Simulation summary

wurtzite-stannite copper zinc silicon sulfide, titanium at the silicon position (TiSi), 1 of 4 replaced by HSE06 -> calculated largest spacing between adjacent energy levels near the Fermi level 2.223 eV, calculated ε(lowest unoccupied) − ε(highest occupied) 2.223 eV; vs lab value: undoped Cu2ZnSiS4 (orthorhombic wurtz-stannite, Pmn21): optical gap 3.25 eV (optical band edge)